Computed values

r²SCAN gives MnTi2Se4 (space group C2/m) a bulk over shear modulus of 1.57, a longitudinal sound speed of 4.61 km/s, a transverse sound speed of 2.71 km/s, a mean sound speed of 3.00 km/s, a Debye temperature of 326 K and a minimum lattice thermal conductivity of 0.74 W/(m K).
r²SCAN gives Sm3NS3 (space group #62) a bulk over shear modulus of 1.91, a longitudinal sound speed of 4.35 km/s, a transverse sound speed of 2.42 km/s, a mean sound speed of 2.69 km/s, a Debye temperature of 284 K and a minimum lattice thermal conductivity of 0.64 W/(m K).